Calculated properties

Compound  Symmetry  System  Functional  Mean density of states in a window of roughly ±0.4 eV centred on E<sub>F</sub> [states/eV per atom]
Ag<sub>2</sub>Pd<sub>5</sub>Zr  I4/mmm, No. 139  neutral H<sub>i</sub>, cell size N<sub>atoms</sub> = 32  DFT-HSE06  0.281